3C-silicon carbide [F-43m], nitrogen interstitial, 3C polytype, charge 0, C2v symmetry, local vibrational mode: the 3rd highest of 4
functional: r2SCAN
fraction of the mode's kinetic energy localized on the defect's N atom: 0.72
squared amplitude of the normalised mass-weighted eigenvector on a Si atom 1.69 Å from the defect N, larger of 2 such values: 0.10
fraction of the mode's kinetic energy on a Si atom 1.69 Å from the defect's N atom (smaller fraction of 2 such atoms): 0.09
squared amplitude of the normalized mass-weighted eigenvector on a C atom 1.39 Å from the defect N: 0.02
vibration angle of the defect's N atom from a ⟨110⟩ direction: 1 °

an extra Rh atom in amorphous Si2N2O, charge 0, mean over cells' lowest sites
functional: HSE06 on r²SCAN geometries
remark: not checked against measurements; a learned potential made the glass; the guest binds to a flaw of the glass in some cells
incorporation energy relative to an isolated Rh atom: -2.84 eV

first intermediate of Si–O bond scission in Si(OSiH3)(OH)2-OSiH3 (SiO2 cluster model) by aqueous HF2⁻, 6 further explicit waters, etchant at 1 mol/L, associative path; at this point: adduct
functional: ωB97M-V/SMD//B3LYP-D4
bond order (Wiberg) of the Si–O linkage to the departing fragment: 0.58
partial charge on the central Si from IAO population analysis: 1.88 e
IAO partial charge of the leaving oxygen atom: -1.04 e
Wiberg bond index (WBI) for the new Si-F bond: 0.41

Si-C bond cleavage of the SiF3-CH2OH cluster by F⁻ in aqueous solution (pristine or plasma-exposed low-k film model), 3 added explicit waters, c(etchant) = 1 mol/L, along the associative path
functional: ωB97M-V/SMD//B3LYP-D4
remark: this method missed its lab check; the change with temperature is unreliable
Gibbs free energy barrier at 80 °C (largest rise from the reactants or any preceding minimum): 126.6 kJ/mol
log10 of the Eyring rate constant per bond (s⁻¹) at 80 °C and 1 M etchant: -5.9

pristine Al(110) after an uptake of 4.4 Cl atoms nm⁻², recoil ejection of Cl from the surface, one trajectory with 4.973 eV imparted along the outward normal to the topmost atom, Cl, held to the surface by 1 Cl-Al bond, 0.90 nm² surface cell at 0 K
functional: r²SCAN molecular dynamics
ΔPE at 116.24 fs: 4.20 eV

adsorbate-free Rh(111), band of the C-H stretch of CH3 bonded to two Rh (the higher in wavenumber of 2 such; one mode per cell) at the reacting site after the step AlMe3 → AlMe2* + Me*, A_cell = 1.0 nm²
functional: r²SCAN+rVV10
remark: such values missed their lab check in r2SCAN+rVV10; the product may have lower forms
harmonic frequency ω: 2984 cm-1
anharmonic frequency (Morse estimate): 2847 cm-1
vibrational wavenumber in the harmonic approximation with hydrogen exchanged for deuterium: 2161 cm-1

the reaction Mo(acac)3* → Mo(acac)2* + acac* on Mo(110) precovered with 1.1 acac per nm², 1.75 nm² cell, acac: acetylacetonate
functional: optB88-vdW//rev-vdW-DF2
remark: the same calculation in rev-vdW-DF2 missed its lab check on clean surfaces' barriers; the barrier may be far too high, as the path may not begin at the reactant's lowest pose; the layer rearranges into a higher form than its reference, and a lower one may exist; close to its periodic image, so may depend on the cell's size; the search may have missed a lower arrangement of the layer; no saddle, and the path may rise further
apparent barrier along the proposed path, referenced to the gas-phase reactant: -5.35 eV

clean monoclinic ZrO2(001), ordered monolayer of the alcohol C4H10O (R-OH → RO* + H*, R = butyl, H* on a surface anion), 2.48 × 10¹⁴ molecules/cm², 2 per cell
functional: r²SCAN+rVV10 on rev-vdW-DF2 geometries
remark: this kind of calculation missed its lab check; such changes were mostly too negative; the surface may rebuild to a lower form
work function change upon coating (vacuum level shift, no band bending): -0.97 eV

Zn at the coherent Cu(111)/bilayer h-BN interface, most compressed Cu site, solute density 1/0.66 nm⁻², coincidence cell 1:1, twist 0°, ε(BN) = 0.7%, 0.7%
functional: r²SCAN+rVV10
remark: not checked against measurements; an idealized interface, with no sites tried inside the BN
energy of the segregated solute minus that of the solute on a substitutional site in bulk Cu: 0.04 eV

(101)-oriented alpha-cristobalite SiO2 with 4.9 Q3 Si-OH surface sites per nm², band of the Si-O stretch of OH bonded to Hf and Si (one mode per cell) at the reacting site after the step O-H* + HfBr4 → O-HfBr3* + HBr, A_cell = 1.6 nm²
functional: r²SCAN+rVV10
remark: such values missed their lab check in r2SCAN+rVV10; the product may have lower forms; less sure, as it couples to atoms that were held
harmonic frequency ω: 824 cm-1
vibrational wavenumber in the harmonic approximation with hydrogen exchanged for deuterium: 808 cm-1

pentatungsten trisilicide (W5Si3) [I4/mcm], N at a vacancy of W near W on Si's site, replacing one 8h Si atom
functional: RPBE
remark: not checked against measurements; may not be converged with the cell's size
formation energy relative to that of off-center N on Si's site, at the 8h Si site: -0.84 eV

the reaction Zr(CH3O)* + H* → Zr* + CH3OH* on Al-terminated D023-ZrAl3(110)
functional: harmonic transition-state theory on RPBE//rev-vdW-DF2
remark: the saddle is only one stage's, and another may be higher; DFT didn't follow the whole path
200 °C forward rate constant per site at unit coverages, log10(k/s⁻¹): -12.8
300 °C forward rate constant per site at unit coverages, log10(k/s⁻¹): -8.4
400 °C forward rate constant per site at unit coverages, log10(k/s⁻¹): -5.4
lg(k_rev/s⁻¹) at 300 °C, site-normalised, unit coverages: 9.7

extra Mg atom in amorphous SiOₓ with x = 1.75, charge: 0, configurational average over supercells
functional: r2SCAN
remark: the glass is a bond-switching model
M_tot at the migration IS: 0.0 Bohr magnetons
distance between Mg and the closest neighboring atom in the initial configuration for migration: 1.83 angstrom
strain energy of the amorphous host at the initial state of the hop: 8.14 eV

the gas-phase protolysis In(CH3)3 + PH3 → In(CH3)2(PH2) + CH4
functional: PBE0-D3(BJ)//ωB97X-D3(BJ)
molar reaction enthalpy Δ_rH at T = 298 K: -84.0 kJ/mol

gaseous NbCl5, name: niobium pentachloride
functional: binary-encounter-Bethe (BEB) theory on G0W0 levels//ωB97X-D3(BJ)
remark: not checked against measurements
electron-impact ionisation rate coefficient for Maxwellian electrons at kT = 2 eV: 3.6e-16 m³/s
electron-impact ionisation rate coefficient for Maxwellian electrons at kT = 3 eV: 3.7e-15 m³/s
electron-impact ionisation rate coefficient for Maxwellian electrons at kT = 5 eV: 2.7e-14 m³/s
electron-impact ionisation rate coefficient for Maxwellian electrons at kT = 10 eV: 1.5e-13 m³/s

clean β-Si3N4(0001) surface, C atom (in CH3; bonded to 3 H, and to Si of the surface) of the adsorbed product of the step AlMe2(OiPr) → AlMe(OiPr)* + Me*, adsorbed at a surface density of 0.67 × 10¹⁴ per cm²
functional: PBEsol ΔSCF on r²SCAN+rVV10 geometries
remark: not checked against measurements; the surface is metastable, as it has a lower form; the product may have lower forms
C 1s binding energy shift relative to C bonded to 3 H and Al in gas-phase AlMe2(OiPr): -0.60 eV

PtAl2 [Fm-3m], fluorite-type structure, under a constant hydrostatic pressure of 8 GPa, in tension along [111], other stresses relaxed, stress and strain counted from the hydrostatic state
functional: r2SCAN
remark: past the first instability in r2SCAN
volume strain ε_V in tension at ε = 37.5%: 8.5 %

magnesium oxide (MgO), osmium dopant on a magnesium site, charge -1, spin 1/2, about D4h symmetry, nucleus: Mg with 6 O at 2.08 to 2.13 Å, 2.94 Å from the atom with the most spin, mean of 4 alike
functional: r²SCAN on HSE06 geometries
²⁵Mg quadrupolar coupling constant C_Q: -1.19 MHz
net spin within the atom's Voronoi cell: 0.000 electrons

interstitial H in amorphous In2O3 (in cells of 150 atoms), structure 1, 150 atoms per cell
functional: HSE06 (relaxed in HSE06)
remark: a learned potential made the glass; not checked against measurements; the RPA puts such levels lower in energy
position of the (+1/-1) defect level below the bottom of the conduction band (energetically most favourable site for each charge, hydride centres only at -1): -1.47 eV
CTL (+1/-1) depth from the CBM, most stable site at each charge: -0.75 eV

adsorbate-free Cu(100), surface Cu atom (bonded to 8 Cu, and to N of the adsorbate; 0.1 Å above the adsorbate-free surface's top heavy atom; one of 4 alike) beside adsorbed atomic N, adsorbed at a surface density of 0.99 × 10¹⁴ per cm²
functional: RPBE ΔSCF on r²SCAN+rVV10 geometries
Cu 2p3/2 binding energy (referenced to the Fermi level, calibrated to one measured line): 932.59 eV
Cu 2p3/2 CLS relative to the substrate component: -0.22 eV

F substituting for one Ru atom at a depth of 0.3 Å in Ru(10-11), optimized geometry has F off its nominal site
functional: r²SCAN+rVV10 on rescaled rev-vdW-DF2 geometries
remark: the same calculation in rev-vdW-DF2 missed its lab check on pure metals
F_Ru defect formation energy with chemical potentials fixed by gas-phase HF minus ½ H2 for F and the elemental solid for Ru: 0.38 eV
ΔE_seg (this site minus the equivalent site at 4.4 Å depth): -4.02 eV

tetragonal strontium titanate [I4/mcm], vacancy on the titanium sublattice, net magnetization 0 μB (q = 0), 1 μB (q = -1), metastable geometry for q = 0
functional: HISS
remark: a lower electronic state was found; one charge is never the lowest (negative U); depends on the cell's size; may include a distortion of the host itself; such barriers missed their lab check, and real ones can be far lower
classical barrier for electron capture at charge state 0 (configuration-coordinate diagram): 1.04 eV
nonradiative electron capture barrier in the Marcus approximation, charge state 0 before capture: 0.96 eV
E_b,p (classical, CC diagram, q = -1 before capture): 0.25 eV
Marcus hole-capture barrier, q = -1: 0.24 eV

an O vacancy with added 2 H near the interface of SiO2 on GaN(1-100), 0.7 Å into the amorphous SiO2 from interface 1
functional: HSE06
remark: one site in one model; a metastable level; this method missed its lab check
thermodynamic charge transition level ε(+1/0) referenced to the GaN valence band maximum: 1.88 eV

amorphous 1:1:2 indium-gallium-zinc oxide, O atom (neighbours Ga at 1.87 Å (which has 4 O), Zn at 1.90 Å (3 O), In at 2.25 Å (6 O); 3.27 Å from the defect) at an O vacancy holding one H (charge 0; as H on metal; the missing O was bonded to 1 In, 1 Ga and 2 Zn; nearest metals In at 1.6 Å, Zn at 2.3 Å, Zn at 2.4 Å, Ga at 2.4 Å and Ga at 3.5 Å)
functional: LAK on r²SCAN geometries
remark: not checked against measurements; a learned potential made the glass; this form is never the stable one in HSE06
A_iso(¹⁷O): -31.7 MHz
smallest-magnitude principal value of the ¹⁷O hyperfine tensor: -20.2 MHz
principal ¹⁷O hyperfine coupling constant of intermediate magnitude: -20.7 MHz
principal value of A(¹⁷O) with the largest magnitude: -54.1 MHz

amorphous 1:3:6 indium-gallium-zinc oxide, random O atom, non-defective
functional: LAK with a full core hole on r²SCAN geometries
remark: such values missed their lab check; a learned potential made the glass
7-site mean of the normalised first moment M_1/M_0 of the O K-edge XAS for absorbers bonded to 1 In, 1 Ga and 2 Zn (528–548 eV integration window, 1 eV broadening, calibrated against the measured ZnO peak): 538.53 eV
normalized first moment of the O K-edge XAS (528 to 548 eV, 1 eV broadening, aligned to the measured ZnO peak), averaged across the 3 sites with bonds to 1 In and 2 Zn: 538.21 eV
normalized first moment of the O K-edge XAS (528 to 548 eV, 1 eV broadening, aligned to the measured ZnO peak), averaged across the 6 sites with bonds to 1 In and 3 Zn: 538.58 eV
normalized first moment of the O K-edge absorption spectrum over 528–548 eV (1 eV broadening, calibrated to the measured ZnO peak, 3-site average for O bound to 4 Zn): 538.54 eV

step in which adsorbed NH3 and adsorbed Cl react to give adsorbed NH2 and adsorbed HCl on Si/Ti-terminated Ti5Si3(0001)
functional: harmonic transition-state theory on RPBE//rev-vdW-DF2
remark: the program warned about an electronic state
200 °C forward rate constant per site at unit coverages, log10(k/s⁻¹): -10.4
300 °C forward rate constant per site at unit coverages, log10(k/s⁻¹): -6.2
400 °C forward rate constant per site at unit coverages, log10(k/s⁻¹): -3.2
lg(k_rev/s⁻¹) at 300 °C, site-normalised, unit coverages: 9.2

step in which adsorbed AlH(CH3)2 and adsorbed Ti(CH3)Cl3 react to give adsorbed AlH(CH3)2Cl and adsorbed Ti(CH3)Cl2 on Al-terminated Al3Ti(110)
functional: harmonic transition-state theory on rev-vdW-DF2
remark: this method missed its lab check on barriers
200 °C forward rate constant per site at unit coverages, log10(k/s⁻¹): 8.0
300 °C forward rate constant per site at unit coverages, log10(k/s⁻¹): 9.0
400 °C forward rate constant per site at unit coverages, log10(k/s⁻¹): 9.6
lg(k_rev/s⁻¹) at 300 °C, site-normalised, unit coverages: 10.9

alpha-alumina, beryllium dopant on an aluminum site, charge 0, spin 1/2, about C1 symmetry, nucleus: Al with 6 O at 1.85 to 1.96 Å, 1.9 Å from the atom with the most spin
functional: HSE06
remark: the isotropic part lacks core polarization
aluminum-27 A-tensor principal value closest to zero: -16.3 MHz
intermediate-magnitude principal value of the ²⁷Al hyperfine tensor: -19.3 MHz
principal ²⁷Al hyperfine coupling of largest magnitude: -19.5 MHz

amorphous 4:1:1 indium-gallium-zinc oxide, Ga atom (bonded to 5 O; 2.54 Å from the defect) at interstitial H (charge +1; as a hydroxyl; nearest metals Zn at 2.3 Å, Ga at 2.5 Å, In at 2.6 Å, In at 3.4 Å and In at 3.4 Å)
functional: r2SCAN
remark: not checked against measurements; a learned potential made the glass; includes a lasting rearrangement of the glass; without the cell's charged background, about 0.2 eV higher per unit of positive charge; with the core hole its sign may differ
initial-state Ga 1s core-level binding energy shift relative to the Ga average in the defect-free film: 0.06 eV
initial-state Ga 1s core-level shift (CLS) from the same atom's binding energy in the pristine structure: 0.13 eV

platinum (Pt) [Fm-3m], under uniaxial tension along [100], all other stress components relaxed
functional: PBEsol
remark: not checked against measurements; sensitive to the electronic smearing; in r2SCAN an instability sets in before the peak
engineering strain corresponding to the ideal tensile strength: 32.5 %

amorphous gallium-zinc oxide (1:1 Ga:Zn), O atom (bonded to 2 Ga and 2 Zn; to 2 Ga and 1 Zn without the defect; 3.05 Å from the defect) at an O vacancy holding one H (charge +1; as H on metal; the missing O was bonded to 2 Ga and 1 Zn; nearest metals Ga at 1.6 Å, Ga at 2.0 Å, Zn at 2.5 Å, Zn at 3.1 Å and Zn at 3.3 Å)
functional: r2SCAN
remark: not checked against measurements; a learned potential made the glass; without the cell's charged background, about 0.2 eV higher per unit of positive charge; with the core hole its sign may differ
initial-state O 1s core-level binding energy shift relative to the O average in the defect-free film: 0.77 eV
initial-state O 1s core-level shift (CLS) from the same atom's binding energy in the pristine structure: 0.75 eV

diffusion of the pair of substitutional Sn and a vacancy on Si sites along the (211) twin boundary in C11b MoSi2
functional: r2SCAN
remark: not checked against measurements
migration energy along [1-20]: 2.17 eV
migration energy along [21-5]: 2.17 eV
lowest-direction migration energy relative to bulk: 1.31 eV